* monoclinic Ca2MgN2 (calcium magnesium nitride) (#12), (001)-plane biaxial strain: -1%: MACE-MPA-0 (machine-learned potential) strain energy 1.444 meV per atom, average in-plane stress (tensile positive) -1.346 GPa